DFT results

According to r²SCAN+SOC, the neutral N interstitial (N(i)) in monoclinic Cu4Te2S (P2_1/m) (28-atom host supercell, chemical potentials taken from the elemental phases) (remark: doubtful: it includes the strain energy of another functional's geometry) has a formation energy of 2.0 eV.

At the r²SCAN level, a neutral Ti vacancy in Ti6PtAu (Pm-3) (32-atom cell, from the pure elements) shows a formation energy of 2.5 eV.

At the r²SCAN+rVV10 level, a neutral S vacancy (site 1 of 7) in Hf3ZrS7Se (Pm) (24-atom cell, from the pure elements) (remark: doubtful) shows a formation energy of 4.6 eV.

At the SCAN level, a neutral Pd-on-Te antisite (Pd(Te)) in cubic Pd7Te (palladium telluride) (Fm-3m) (Te-rich limit, 32-atom supercell) (remark: doubtful: it includes the strain energy of another functional's geometry) shows a formation energy of 1.2 eV.